Calculated properties

formula	symmetry	system	method	result
ZrTiC	C2/m	(110) surface, 12.2 Å film	vdW-DF-cx	vacuum work function 2.48 eV
CSi2Ge	Pmn21	-	r2SCAN+rVV10	near-Fermi-level density of states (DOS, window half-width ≈ 0.4 eV) 0.072 states/eV per atom